Simulation summary

| Formula | Symmetry | Case | Method | Remark | Highest optical phonon frequency at Γ [1/cm] |
|---|---|---|---|---|---|
| O2S3Sb2Sr2 | #12 | (001) biaxial strain, ε = -2.4% | PBEsol | without LO-TO splitting | 629 |
| CaIn2O6Sn | #146 | - | PET-OMat-S (machine-learned potential) | without LO-TO splitting | 571 |